| formula | space group | case | theory | result |
|---|---|---|---|---|
| W2Fe5SiB2 | P4/mbm | neutral B vacancy, B-rich | DFT-r2SCAN | formation energy before relaxation 2.06 eV; net magnetic moment change Δμ 0.0 μB |
| C12A7 electride (Ca$_6$Al$_7$O$_{16}$) | - | Va$_{\mathrm{O}}$ (q = 0), site 16c at 0.07 0.07 0.07, O-rich | DFT-r2SCAN | formation energy before relaxation 6.57 eV |
| Nb2Pt3 | Immm | neutral Pt vacancy, site 4i at 0 0 0.2, Pt-rich | DFT-r2SCAN | formation energy before relaxation 2.62 eV; net magnetic moment change Δμ 0.0 μB |
| hexagonal La$_3$CuGeS$_7$ | P6$_3$, hexagonal | Va$_{\mathrm{La}}$ (q = 0), La-rich | DFT-r2SCAN | formation energy before relaxation 10.07 eV |
| orthorhombic Ti$_4$Cr$_2$Ge$_5$ | Ibam, orthorhombic | Va$_{\mathrm{Ge}}$ (q = 0), site 8j at 0.1 0.57 0, Ge-rich | DFT-r2SCAN | formation energy before relaxation 2.26 eV; net magnetic moment change Δμ 0.0 μB |
| MgSn(BO3)2 | R-3 | neutral Mg vacancy, Mg-rich | DFT-r2SCAN | formation energy before relaxation 11.41 eV; net magnetic moment change Δμ 2 μB |
| tetragonal LaScGe | I4/mmm, tetragonal | Va$_{\mathrm{Ge}}$ (q = 0), Ge-rich | DFT-r2SCAN | formation energy before relaxation 3.57 eV; net magnetic moment change Δμ 1.3 μB |
| monoclinic AgInSeS | Cc, monoclinic | Va$_{\mathrm{In}}$ (q = 0), In-rich | r2SCAN+rVV10 | formation energy before relaxation 5.04 eV |
| C40 NbSi$_2$ | - | Va$_{\mathrm{Nb}}$ (q = 0), Nb-rich | DFT-r2SCAN | formation energy before relaxation 4.51 eV; net magnetic moment change Δμ 0.0 μB |
| BiWO2 | R-3m | neutral Bi vacancy, Bi-rich | r2SCAN+U | formation energy before relaxation 0.32 eV; net magnetic moment change Δμ 0.1 μB |
| orthorhombic Mg$_2$Ru$_5$B$_4$ | Pbam, orthorhombic | Va$_{\mathrm{Ru}}$ (q = 0), site 4h at 0.11 0.74 0.5, Ru-rich | DFT-r2SCAN | formation energy before relaxation 2.40 eV; net magnetic moment change Δμ 0.0 μB |
| orthorhombic YVB$_4$ | Pbam, orthorhombic | Va$_{\mathrm{B}}$ (q = 0), site 4h at 0.21 0.81 0.5, B-rich | DFT-r2SCAN | formation energy before relaxation 3.67 eV; net magnetic moment change Δμ 0.0 μB |
| tetragonal AgIn$_3$P$_2$Se$_2$ | P$\bar{4}$m2, tetragonal | Va$_{\mathrm{P}}$ (q = 0), P-rich | r2SCAN+rVV10 | formation energy before relaxation 3.05 eV; net magnetic moment change Δμ 0.9 μB |
| monoclinic Ga$_3$AlN$_4$ | Cm, monoclinic | Va$_{\mathrm{Al}}$ (q = 0), Al-rich | DFT-r2SCAN | formation energy before relaxation 10.19 eV; net magnetic moment change Δμ 3 μB |
| tetragonal MgAs$_2$ | I4$_1$22, tetragonal | Va$_{\mathrm{As}}$ (q = 0), As-rich | DFT-r2SCAN | formation energy before relaxation 2.45 eV; net magnetic moment change Δμ 1 μB |
| monoclinic Ba$_2$SrIrO$_6$ | C2/m, monoclinic | Va$_{\mathrm{Ir}}$ (q = 0), Ir-rich | DFT-r2SCAN | formation energy before relaxation 12.36 eV; net magnetic moment change Δμ 1 μB |